Computed values

Nd$_{2}$PtGe$_{2}$ (I4$_{1}$/amd, #141) / r²SCAN (remark: 4f moments left out) / magnetization M 0.0 μB per atom
NiSc$_{2}$Se$_{5}$ (P1, #1) / r2SCAN+rVV10 / magnetization M 0.0 μB per atom
YCo$_{3}$Ti$_{2}$N$_{4}$ (C2/m, #12) / r²SCAN (remark: the magnetic order is undecided) / magnetization M 0.5 μB per atom
Mg$_{2}$NbN$_{3}$ (Cmcm, #63) / r²SCAN / magnetization M 0.0 μB per atom
Cu$_{2}$SiO$_{4}$ (Fddd, #70) / r2SCAN+U / magnetization M 0.0 μB per atom
Zr3O (R-3m) / r²SCAN / magnetization M 0.0 μB per atom
MgB$_{3}$C$_{2}$N (C2/c, #15) / r²SCAN / magnetization M 0.0 μB per atom
mercuric iodide (P$\bar{3}$m1, #164) / r2SCAN+rVV10 / magnetization M 0.0 μB per atom
Zr2Mn5Sn3 (I4/mmm) / r²SCAN (remark: the magnetic order is undecided) / magnetization M 0.2 μB per atom
Re$_{2}$BrCl$_{7}$ (P2/c, #13) / r2SCAN+rVV10 / magnetization M 0.0 μB per atom
Ni$_{2}$Hf$_{3}$Si$_{2}$O$_{4}$ (I4/mmm, #139) / r²SCAN / magnetization M 0.0 μB per atom
InRhVO$_{6}$ (Pm, #6) / r²SCAN (remark: the magnetic order is undecided) / magnetization M 0.1 μB per atom